First-principles data

compound & space group & theory & density [g/cm³] & energy above competing phases [meV/atom] & cohesive energy [eV/atom] \\
\hline
cesium aluminum titanium fluoride CsAl2Ti2F15 & C2, no. 5 & r²SCAN & 3.44 & 16 & 5.23 \\